Calculated properties

| formula | symmetry | case | theory | remark | result |
|---|---|---|---|---|---|
| C14N2H6TeSe | P1 | - | r2SCAN+D4 | doubtful: the result may have an error that comes from the set-up or the analysis | electron effective mass m* 0.46 mₑ |
| Ag4Cu3 | I4/mmm | - | PET-OMat-S (machine-learned potential) | - | average volume per atom 15.2 Å^3/atom |
| Hg$_{2}$S$_{2}$SeZn | C2, No. 5 | - | r2SCAN+rVV10 | - | average volume per atom 22.9 Å^3/atom |
| AlCo$_{2}$NiPt$_{2}$ | C2/m, No. 12 | under uniaxial strain of +3% in the [001] direction | DFT (PBEsol) | - | DOS near E$_{F}$ (about ±0.2 eV) 1.105 states/eV per atom; spin polarization P close to the Fermi level -58.94 %; highest spin moment of any atom 1.557 μ_B; elastic strain energy 7.865 meV per atom; uniaxial stress (+ tensile, − compressive) 6.488 GPa |
| MoS$_{6}$SnTa | P3m1, No. 156 | at p = 4.5 GPa | r2SCAN+rVV10 | - | lattice parameter a 3.391 Å; cell parameter along the c axis 16.69 Å; theoretical density 5.876 g cm⁻³; mean nearest-neighbour distance 2.464 Å; shortest S nearest-neighbour distance 2.433 Å; longest S–neighbour distance in the first coordination sphere 2.494 Å |
| Ag$_{3}$Y$_{4}$Zn | P4/mmm, No. 123 | - | DFT (r2SCAN) | - | lattice parameter a 3.608 Å; cell parameter along the c axis 14.44 Å; theoretical density 6.579 g cm⁻³; mean nearest-neighbour distance 3.118 Å |
| Cd$_{2}$MgY$_{2}$Zn$_{2}$ | P$\bar{1}$, No. 2 | 43% unlike-species pairs, P$\bar{1}$ ordering | hybrid DFT (HSE06) | doubtful: it includes the strain energy of another functional's geometry | formation energy per atom -0.31 eV atom⁻¹ |
| Co$_{2}$Cs$_{2}$O$_{7}$Si$_{2}$ | Pnn2, No. 34 | - | PBE+U | - | calculated gap between occupied and unoccupied bands at the sampled k-points (may overestimate the band gap, reported as 0 below 0.1 eV) 2.66 eV |